Simulation summary

When Mg9Ge2S8 [#160] is calculated with r2SCAN, the shear modulus G is 22 GPa and the Young's modulus of elasticity is 59 GPa.
We ran PBEsol on Ca3GaO [#221] and found that its shear modulus G is 22 GPa and its Young's modulus of elasticity is 59 GPa.
We ran r2SCAN+U on Co7AuAs16O48 [#12] and found that its shear modulus G is 75 GPa and its Young's modulus of elasticity is 195 GPa.
When LiHf2TaN4 [P4/mmm] is calculated with r2SCAN, the shear modulus G is 200 GPa and the Young's modulus of elasticity is 484 GPa.
When Nd3Y3Mg23 [#160] is calculated with r2SCAN, the shear modulus G is 22 GPa and the Young's modulus of elasticity is 55 GPa.
When IrSi64 [#166] is calculated with r2SCAN, the shear modulus G is 60 GPa and the Young's modulus of elasticity is 149 GPa.
When KY2AgO5 [#127] is calculated with r2SCAN, the shear modulus G is 56 GPa and the Young's modulus of elasticity is 147 GPa.
We ran r2SCAN on filled skutterudite LaCo4P12 and found that its shear modulus G is 106 GPa and its Young's modulus of elasticity is 258 GPa.